DFT results

Co guest atoms at the symmetric (101̄1)[12̄10] tilt boundary of hcp Ru, taking the place of ruthenium atoms, 2.53 solute atoms per square nanometre
functional: r²SCAN
min. Co-Ru interatomic distance, d_min: 2.49 Å
Bader charge qB of the Co impurity: 0.14 e
additional expansion perpendicular to the boundary plane vs. the clean boundary: -0.05 Å

cobalt on the Al sublattice at the Σ3 (112)[11̄0] symmetric tilt grain boundary in RuAl with the CsCl structure, segregant areal density 4.59 nm^-2
functional: r²SCAN
min. Co-Ru interatomic distance, d_min: 2.55 Å
min. Co-Al interatomic distance, d_min: 2.99 Å
Bader charge qB of the Co impurity: 0.26 e
additional expansion perpendicular to the boundary plane vs. the clean boundary: -0.01 Å
Co impurity moment: 2.01 Bohr magnetons